Calculated properties

Crystal; Symmetry; Functional; Remark; top zone-centre optical mode [cm⁻¹]
TiMo2Al2; P4/mbm; PET-OMat-S (machine-learned potential); without LO-TO splitting; 489
Cr2AlN; P63/mmc; DFT-PBEsol; without LO-TO splitting; 571
FeCo9Pd2; P3m1, #156; DFT-r2SCAN; without LO-TO splitting; 307
ReMn2Ga; Fm-3m, #225; AM05; without LO-TO splitting; 315
CuSnSb2; I-42d, #122; PET-OMAD-S (machine-learned potential); without LO-TO splitting; 218
Nb3Ni2AgAl15; Cm, #8; SevenNet-0 (machine-learned potential); without LO-TO splitting; 369
UGa2; P6/mmm; DFT (LDA); "doubtful: the cell's symmetry or starting geometry may have kept it from a lower structure; without LO-TO splitting"; 184
Hf2Zr2NbN5; R-3m; DFT-PBEsol; without LO-TO splitting; 544
Ba2Lu2O5; P4/mmm, #123; SOGGA; without LO-TO splitting; 727
Ta8Si; I4/mmm; DFT-PBEsol; without LO-TO splitting; 305
Lu4ZrSn3O14; R-3m, #166; MACE-MPA-0 (machine-learned potential); without LO-TO splitting; 741
NbAu4; I4/m, #87; PET-OMat-S (machine-learned potential); without LO-TO splitting; 150